Simulation summary

anatase (O2Ti), substitutional Ca impurity at the Ti site (CaTi) | r2SCAN (remark: this charge state isn't settled) | net atomic charge of Ca from Bader analysis, defect charge state +2 1.57 e
clean CaO(100) surface, top Ca atom (originally bonded to 5 O) carrying 2 Cl and 2 NH3 (the surface has 2 H on its O atoms), lateral cell area of 1.37 nm² | r2SCAN+rVV10 (remark: a state may be metastable) | Bader charge of the Ca atom 1.54 e | total ligand charge from Bader analysis -1.74 e | outward shift of the Ca atom 2.25 Å | minimum Ca-surface bond length 2.15 Å | number of remaining Ca–surface bonds 1
ferroelectric LiO3Ta, substitutional Ca impurity at the Ta site (CaTa) | r2SCAN | net atomic charge of Ca from Bader analysis, defect charge state +1 1.59 e | net atomic charge of Ca from Bader analysis, defect charge state -3 1.57 e
MgZn3Se4 (P-43m), Ca on Zn's site, an ordered alloy | r2SCAN | net atomic charge of Ca from Bader analysis, defect charge state 0 1.48 e